DFT results

Calculations on V2W6Mo (space group P-3m1) with DFT-r2SCAN yield a nearest-neighbour W–W distance of 2.64 Å, a nearest-neighbour V–W distance of 2.65 Å and a nearest-neighbour W–Mo distance of 2.72 Å.

Calculations on orthorhombic Rb5Te2I2 (space group Cmce) with r2SCAN+rVV10 yield a nearest-neighbour Te–Te distance of 3.45 Å, a nearest-neighbour Rb–Te distance of 3.66 Å and a nearest-neighbour Rb–I distance of 3.69 Å.

Calculations on tetragonal CaLa2P2 (space group P4/mbm) with r2SCAN+rVV10 yield a nearest-neighbour La–P distance of 2.98 Å and a nearest-neighbour Ca–P distance of 2.99 Å.

Calculations on rhombohedral LaMg2AgAu4 (space group R-3m) with DFT-r2SCAN yield a nearest-neighbour Mg–Au distance of 2.71 Å, a nearest-neighbour Ag–Au distance of 2.79 Å and a nearest-neighbour La–Au distance of 3.18 Å.

Calculations on monoclinic RbCrP2Se4S3 (space group C2) with r2SCAN+rVV10 yield a nearest-neighbour P–S distance of 2.03 Å, a nearest-neighbour P–Se distance of 2.18 Å, a nearest-neighbour Cr–S distance of 2.41 Å and a nearest-neighbour Rb–S distance of 3.34 Å.

Calculations on Zn3Al2SeS5 (space group R3) with DFT-r2SCAN yield a nearest-neighbour Al–S distance of 2.26 Å, a nearest-neighbour Zn–S distance of 2.34 Å and a nearest-neighbour Zn–Se distance of 2.37 Å.

With DFT-r2SCAN, we obtain for orthorhombic YRhAgAu (space group Pmmm) a nearest-neighbour Ag–Au distance of 2.86 Å and a nearest-neighbour Y–Rh distance of 2.86 Å.

Calculations on face-centered cubic Gd with DFT-r2SCAN yield a nearest-neighbour Gd–Gd distance of 3.67 Å.

With r2SCAN+rVV10, we obtain for tetragonal TlPb2Cl6 (space group P4_2/mnm) a nearest-neighbour Tl–Cl distance of 2.81 Å and a nearest-neighbour Pb–Cl distance of 2.84 Å.

With DFT-r2SCAN, we obtain for orthorhombic Ir2AuZn3 (space group Cmmm) a nearest-neighbour Ir–Zn distance of 2.59 Å and a nearest-neighbour Au–Zn distance of 2.63 Å.

Calculations on monoclinic LaMg3Ga2 (space group C2/m) with DFT-r2SCAN yield a nearest-neighbour Ga–Ga distance of 2.43 Å, a nearest-neighbour Mg–Ga distance of 2.69 Å and a nearest-neighbour La–Ga distance of 3.26 Å.

With DFT-r2SCAN, we obtain for Ta2Pd9Cu (space group P4/mmm) a nearest-neighbour Ta–Pd distance of 2.66 Å, a nearest-neighbour Pd–Pd distance of 2.74 Å and a nearest-neighbour Pd–Cu distance of 2.77 Å.